crystal	space group	system	method	remark	calculated electronic band gap [eV]	expt.
Sc2InAlN4	P2/m	ε_[100] = +2.4%, uniaxial	DFT-HSE06	-	2.5	-
RuIr2	P-3m1	-	HSE12	-	0.0	-
ZrAgGa2	P4/mmm	-	MS2	-	0.0	-
Zr2N	I41/amd	-	HSEsol	-	0.0	-
Sr2PdCu	R3m	-	WC	-	0.0	-
Ir3Ru	Imm2	-	HSEsol+SOC	-	0.0	-
Sc2InN3	P-3m1	-2.4% biaxial strain in the (0001) plane	DFT (LDA)	-	0.7	-
tetragonal platinous sulfide	-	-	DFT-r2SCAN	doubtful	0.8	band gap 0.64 eV (tetragonal, B17, polycrystal, thermal gap, p-type)
In3BN4	P-43m	at 3 GPa	DFT (LDA)	-	0.0	-
Hf3SSeTe4	P3m1	-	DFT-HSE06	-	0.0	-
In5BiS2Se2Te5	Cm	-	rVV10	doubtful: the gap is so narrow that the bands may be crossed or inverted	0.1	-
Pd2In	Fd-3m	constrained to the Ni2In lattice	N12-SX	-	0.0	-